When a substitutional Y impurity at the Hf site (Y(Hf)) in monoclinic hafnium dioxide [P21/c] is calculated with DFT (r2SCAN), the distance between Y and its nearest neighbor O in the +1 charge state is 2.17 angstrom, the Y displacement from the ideal lattice site, charge state +1 is 0.19 angstrom, the distance between Y and its nearest neighbor O in the 0 charge state is 2.16 angstrom and the Y displacement from the ideal lattice site, charge state 0 is 0.11 angstrom.
When a single ruthenium atom substituted into the platinum lattice 2.3 Å beneath the (111) face is calculated with RPBE on rescaled rev-vdW-DF2 geometries (remark: the same calculation in rev-vdW-DF2 missed its lab check on pure metals), the formation energy of substitutional Ru on the Pt site (referenced to the elemental solids) is 0.02 eV and the energy change on moving the impurity to this site from an equivalent site 4.6 Å below the surface is 0.01 eV.
We ran ωB97M-V//ωB97X-D3(BJ) on gaseous MoCl4(OiPr)⁻ (triplet, anion of: tetrachloro(isopropoxo)molybdenum) (remark: the singlet is spin-contaminated, so the true gap is probably about twice this) and found that its electronic energy difference (singlet minus triplet) is 0.34 eV.
We ran r2SCAN molecular dynamics on the recoil ejection of H from the surface of dimerized Si(100) (2×1) precovered with one H per dimer atom and loaded with an additional 2.5 HCl per nm² (4.171 eV H recoil perpendicular to and away from the surface, site 0.32 Å below the outermost atom, 1 H–Si surface bond, cell area 1.18 nm², 0 K, one run) and found that its rise in potential energy 1.96 fs into the simulation is 0.73 eV, its rise in potential energy 4.27 fs into the simulation is 2.05 eV, its rise in potential energy 7.42 fs into the simulation is 3.06 eV, its rise in potential energy 11.76 fs into the simulation is 3.47 eV and its rise in potential energy 19.39 fs into the simulation is 3.69 eV.
We ran hybrid DFT (HSE06) on wurtzite AlN with Be on 25% of the cation sites and Ti on 25% of the cation sites (stress-free, one quasi-random Al24Be12Ti12N48 cell) (remark: not checked against measurements) and found that its unit-cell parameter a is 3.119 angstrom and its cell length c is 4.783 angstrom.
We ran transition-state theory on rev-vdW-DF2//r2SCAN+rVV10 (no better than guessing on published processes) on the initial uptake of MoOCl4 after the inhibitor 3-hexyne (100 Pa; a layer with a one-molecule gap in each cell wherever it stays) on clean W(110) surface versus an a-SiO2 surface with 4.1 OH groups per nm² (p_precursor = 10 Pa) (remark: this method missed its lab check on sticking probabilities; first steps on ideal surfaces, not a film's selectivity; one patch of a glass that a learned potential made; the slab has a lower form; this approach missed its lab check on selectivity; uptake on W(110) may be too high) and found that its lg of the substrate-to-substrate uptake rate ratio, W(110) divided by SiO2, T = 250 °C is 2.3, its lg of the substrate-to-substrate uptake rate ratio, W(110) divided by SiO2, T = 400 °C is 2.9 and its lg of the substrate-to-substrate uptake rate ratio, W(110) divided by SiO2, T = 550 °C is 3.2.
When the gas-phase dissociative electron attachment e⁻ + SiMe → Si + CH3⁻ is calculated with PBE0-D3(BJ)//ωB97X-D3(BJ) (remark: not checked against measurements), the thermodynamic threshold (T = 0 K) is 3.04 eV.
We ran optB88-vdW//rev-vdW-DF2 on the reaction SiH3SiH* → SiH3* + SiH* on Si-terminated Mo3Si(110) (remark: not checked against measurements; an adsorbate has partly split) and found that its reaction energy with each species adsorbed separately is -0.04 eV.